Computed values

bare (111) face of copper, reaction SiH2I2 → SiHI2* + H* at a full inhibitor layer of butanethiol (bound by BuSH → C4H9S* + ½ H2; 6.1 per nm²), 1.48 nm² cell; r²SCAN+rVV10 (remark: an unconfirmed saddle; other bonds change too; the inhibitors move aside, over an unknown barrier); transition-state Bader charge of the reacting Cu atom 0.23 e; transition-state Bader charge of the reacting Si atom 1.91 e; transition-state Bader charge of the reacting H atom -0.44 e